Calculated properties

Compound, Symmetry, System, Theory, Remark, Result
Rh, Fm-3m, "freestanding 0.67 nm thick membrane with (110) surface orientation, made, thickness: 5 atomic layers, adsorbate: H (ordered, top side only), coverage: 9.8 atoms/nm²", RPBE on rescaled r2SCAN geometries, functionals differ widely on its moments, density of states at the Fermi energy per conductor atom 1.63 states/(eV atom)
reaction of adsorbed Mo(CH2CHCH2) with adsorbed H to give adsorbed Mo and adsorbed CH3CHCH2 on the (110) surface of molybdenum, -, -, harmonic transition-state theory on optB88-vdW//rev-vdW-DF2, the same calculation in rev-vdW-DF2 missed its lab check on barriers, "log10 of the forward rate constant in site⁻¹ s⁻¹ at 200 °C and unit coverages 0.7; log10 of the forward rate constant in site⁻¹ s⁻¹ at 300 °C and unit coverages 2.9; log10 of the forward rate constant in site⁻¹ s⁻¹ at 400 °C and unit coverages 4.5; log10(k_rev/s⁻¹) at 300 °C, per site at unit coverages 7.4"
a-TiO2 with an OH site density of 4.1 sites/nm², -, "reaction MoCl5 → MoCl4* + Cl* at a full inhibitor layer of butanethiol (bound by BuSH + OH* → C4H9S* + H2O; 2.7 per nm²), less one molecule per cell,, surface cell area 1.46 nm²", rev-vdW-DF2//r2SCAN+rVV10, not checked against measurements; one patch of a glass that a learned potential made, "reaction energy to the adsorbed products, relative to the separated reactants -1.27 eV"
amorphous InGaZnO4 (cooled at 270 K/ps), -, "Zn atom (bonded to 5 O; 3.45 Å from the defect) at an O vacancy holding one H (charge -1; as H on metal; the missing O was bonded to 2 In and 2 Ga; nearest metals Ga at 1.8 Å, Ga at 2.3 Å, In at 2.5 Å, Zn at 3.4 Å and In at 3.5 Å)", r2SCAN, "such values missed their lab check; a learned potential made the glass; the structure isn't a minimum in HSE06; it may ionize in a larger cell; metals trap two of the electrons, and in HSE06 such forms are almost never as stable as charge +1; includes a lasting rearrangement of the glass", QCC C_Q for Zn-67 24.3 MHz; quadrupolar asymmetry 0.11